Relaxed structures from a DFT study of the aqueous cleavage of the Sn-O bond of SnF3-OSn(OH)3 (a cluster model of SnO2) by HF2⁻; 3 further explicit waters

They can include metastable forms and fragments. Learned potentials proposed many of the starting structures.

The reactants' complex (5 F, 10 H, 7 O and 2 Sn atoms, charge -1, singlet), relaxed in B3LYP-D4 in a continuum of water:
24
pbc="F F F"
O 1.553 -2.253 2.567
Sn 0.222 -0.89 1.879
O 1.533 0.561 1.367
O -0.362 -2.071 0.354
O -1.209 0.489 1.014
Sn -1.405 1.34 -0.871
F -1.741 3.136 -0.092
F -1.4 2.036 -2.728
F -3.35 0.939 -0.906
F 2.017 1.033 -2.835
F 0.701 -0.697 -3.535
O -1.042 -0.601 -1.665
O -0.908 -0.664 3.507
O 0.68 1.727 -0.775
H 1.993 -1.938 3.373
H 2.452 0.249 1.411
H 0.218 -2.841 0.241
H -1.951 0.684 1.61
H -0.758 -1.265 -0.949
H -0.372 -0.658 -2.417
H -0.594 -1.252 4.213
H 1.223 1.475 -1.586
H 1.119 1.301 0.039
H 1.382 0.161 -3.217

The products' complex (5 F, 10 H, 7 O and 2 Sn atoms, charge -1, singlet), relaxed in B3LYP-D4 in a continuum of water:
24
pbc="F F F"
O 1.09 2.602 -1.872
Sn 0.959 1.661 -0.089
O 0.575 0.284 1.577
O 0.323 3.178 1.083
O -1.11 1.227 -0.473
Sn -1.509 -2.677 -0.001
F -3.044 -3.213 -1.163
F -2.356 -3.457 1.634
F -0.609 -4.41 -0.402
F -0.58 -1.867 -1.623
F 0.148 -2.186 1.092
O 1.306 -0.166 -1.27
O 2.898 1.541 0.469
O -2.299 -0.826 0.341
H 2.072 -0.681 -0.964
H 1.247 0.336 2.277
H 1.075 3.573 1.552
H 0.437 -0.691 1.372
H -1.574 0.359 -0.113
H 0.554 -0.817 -1.397
H 0.878 3.543 -1.766
H 3.449 2.089 -0.113
H -2.582 -0.713 1.263
H -1.348 1.312 -1.412

An intermediate (5 F, 10 H, 7 O and 2 Sn atoms, charge -1, singlet), relaxed in B3LYP-D4 in a continuum of water:
24
pbc="F F F"
O -0.628 -2.696 1.143
Sn 0.014 -0.793 1.121
O 1.73 -1.287 2.04
O -1.791 -0.144 0.025
O 0.81 -0.958 -0.838
Sn 0.947 0.272 -2.566
F 2.864 -0.256 -2.798
F 0.366 -1.322 -3.617
F 0.977 1.376 -4.231
F -1.013 0.749 -2.278
F -2.957 1.121 2.138
O -1.027 -0.099 2.788
O 0.645 1.28 0.986
O 1.392 1.854 -1.351
H -1.491 -2.783 0.708
H 2.255 -0.498 2.246
H -1.6 0.272 -0.861
H 0.944 -1.896 -1.055
H -1.246 -0.822 3.399
H -2.117 0.581 2.504
H -0.018 1.924 1.287
H 0.976 1.586 0.046
H 2.335 2.082 -1.385
H -2.369 0.457 0.548

An intermediate (5 F, 10 H, 7 O and 2 Sn atoms, charge -1, singlet), relaxed in B3LYP-D4 in a continuum of water:
24
pbc="F F F"
O -0.109 -0.175 2.04
Sn -1.412 -0.198 0.519
O -0.857 -2.313 0.217
O -2.548 -0.249 -1.146
O 0.146 0.249 -0.888
Sn 1.884 1.395 -0.9
F 2.165 0.995 1.045
F 0.732 2.969 -0.349
F 3.524 2.513 -0.917
F 2.903 -0.286 -1.335
F 1.566 1.771 -2.828
O -1.582 2.042 0.581
O -3.015 -0.507 1.708
O 1.68 -2.574 -0.375
H -1.779 2.402 1.462
H -1.36 -2.753 -0.489
H -3.461 -0.486 -0.919
H 0.126 -2.421 -0.017
H 2.109 -1.752 -0.702
H -0.751 2.491 0.271
H 0.749 0.216 1.775
H -2.748 -0.561 2.639
H 2.196 -2.837 0.403
H -0.158 0.068 -1.794

An intermediate (5 F, 10 H, 7 O and 2 Sn atoms, charge -1, singlet), relaxed in B3LYP-D4 in a continuum of water:
24
pbc="F F F"
O 1.825 -1.129 -1.518
Sn -0.004 -1.393 -0.262
O -1.611 -1.348 1.238
O -1.076 -2.393 -1.652
O -0.527 0.428 -0.814
Sn 0.344 2.216 -0.86
F -0.568 2.697 -2.58
F -1.174 2.99 0.249
F 1.217 4.011 -0.904
F 1.972 1.454 -1.852
F 1.379 1.928 0.893
O 1.129 -0.536 1.452
O 0.782 -3.077 0.497
O -2.319 1.092 1.833
H 1.311 0.443 1.33
H -1.898 -0.399 1.469
H -1.552 -1.769 -2.223
H -2.413 -1.829 0.973
H -1.899 1.776 1.261
H -2.063 1.324 2.739
H 2.644 -1.512 -1.16
H 0.52 -3.838 -0.046
H 2.001 -0.162 -1.696
H 1.979 -0.971 1.633

An intermediate (5 F, 10 H, 7 O and 2 Sn atoms, charge -1, singlet), relaxed in B3LYP-D4 in a continuum of water:
24
pbc="F F F"
O 0.425 0.509 -2.441
Sn -1.088 0.745 -0.811
O -1.259 2.604 -1.503
O -2.41 0.821 0.76
O 0.451 0.543 0.435
Sn 0.639 -0.928 1.81
F 0.731 -2.352 3.197
F 2.277 -1.657 0.886
F 1.706 0.256 3.007
F -0.562 -2.09 0.707
F 2.396 1.918 -0.006
O -1.217 -0.259 2.741
O -2.112 -0.674 -1.762
O 2.13 -1.373 -1.823
H -1.106 0.366 3.478
H -1.892 3.108 -0.966
H -3.277 0.443 0.541
H 1.097 -0.219 -2.215
H 1.837 -2.232 -2.167
H -1.794 0.207 2.023
H 0.941 1.316 -2.609
H -1.693 -0.893 -2.61
H 2.194 -1.495 -0.848
H 1.584 1.338 0.175

An intermediate (5 F, 10 H, 7 O and 2 Sn atoms, charge -1, singlet), relaxed in B3LYP-D4 in a continuum of water:
24
pbc="F F F"
O 1.417 -1.717 -1.124
Sn -0.293 -1.48 0.186
O -1.83 -0.791 1.682
O -1.578 -2.6 -0.897
O -0.649 0.219 -0.752
Sn -0.623 2.143 -0.281
F -0.586 4.093 0.123
F -1.995 2.566 -1.675
F 0.872 1.993 1.111
F 2.303 0.399 -1.988
F -1.988 1.839 1.205
O 1.195 -0.493 1.539
O 0.208 -3.023 1.369
O 1.004 2.433 -1.668
H 1.088 -0.72 2.478
H -1.635 -0.993 2.613
H -2.033 -2.049 -1.554
H -1.97 0.192 1.622
H 0.743 2.778 -2.538
H 1.561 1.547 -1.83
H 2.153 -2.231 -0.751
H -0.327 -3.8 1.141
H 1.807 -0.812 -1.484
H 1.156 0.505 1.473
